First-principles data

| crystal | space group | theory | result |
|---|---|---|---|
| Ca3RhGa3 | C2/m | r2SCAN | clean-limit λ$_{L}$ (r2SCAN, SOC-corrected where applicable) 84 nm; clean-limit coherence length (r2SCAN, with any SOC correction) 538 nm; λ⟨ω²⟩ 100 meV²; ω$_{log}$ (r2SCAN, with any SOC correction) 11.7 meV |
| tetragonal Tb$_{4}$Se$_{5}$ | I4/m, No. 87 | r2SCAN | clean-limit λ$_{L}$ (r2SCAN, SOC-corrected where applicable) 59 nm; clean-limit coherence length (r2SCAN, with any SOC correction) 6160 nm; λ⟨ω²⟩ (r2SCAN, with any SOC correction) 79 meV²; ω$_{log}$ (r2SCAN, with any SOC correction) 12.7 meV |
| BaMg10Ag2 | Fmmm | r2SCAN | clean-limit λ$_{L}$ (r2SCAN, SOC-corrected where applicable) 50 nm; clean-limit coherence length (r2SCAN, with any SOC correction) 5158 nm; λ⟨ω²⟩ (r2SCAN, with any SOC correction) 127 meV²; ω$_{log}$ (r2SCAN, with any SOC correction) 14.0 meV; μ₀H_c(0 K) 1 mT |
| rhombohedral Li$_{2}$LaGa$_{4}$ | R$\bar{3}$m, No. 166 | r2SCAN | clean-limit λ$_{L}$ (r2SCAN, SOC-corrected where applicable) 59 nm; clean-limit coherence length (r2SCAN, with any SOC correction) 7584 nm; λ⟨ω²⟩ 89.4 meV²; ω$_{log}$ (r2SCAN, with any SOC correction) 11.0 meV |